First-principles data

compound, space group, system, theory, remark, result
AlIrBa, "P4/nmm, no. 129", -, r2SCAN, -, shear modulus 21 GPa; Young's modulus 50 GPa
AuRuTa2, "Fm-3m, no. 225", -, r2SCAN, -, volume 16.9 Å³ per atom
V2MgO5, "Cmcm, no. 63", (110) surface, r2SCAN, -, surface energy 0.97 J/m²
MoSbS4, "P63/mmc, no. 194", -, r²SCAN+rVV10, -, volume 20.6 Å³ per atom
WCo2Na2O6, "R3m, no. 160", -, r²SCAN+U, -, volume 13.2 Å³ per atom
NiP, "P63/mmc, no. 194", -, r²SCAN+rVV10, -, magnetic moment 0.00 μB per atom
WV6Y, "Pmmn, no. 59", -, r2SCAN, the magnetic order is undecided, magnetic moment 0.00 μB per atom
Cd2MgTe3, "Cmc21, no. 36", -, HSE06, -, formation energy -0.74 eV per atom
TiRu2, P63/mmc, -, r2SCAN, -, density 9.19 g/cm³; energy above competing phases 324 meV/atom; cohesive energy 5.99 eV/atom; states at Fermi level 0.95 per eV per atom
NaHF2, "R-3m, no. 166", (01-12) surface, r2SCAN, -, surface energy 0.22 J/m²
Pd4Ni3Mg, "P4/mmm, no. 123", -, PBEsol, -, volume 13.2 Å³ per atom
Cr3Sb, Pm-3n, "double counting: fixed, bands: pbesol, kelvin: 600", PBEsol+DMFT at 600 K with a fixed double counting, -, "magnetic ions' share of the states at the poorer edge of the gap by DMFT, taken as 0 if there is no gap or a wide band sets it 0.00 %"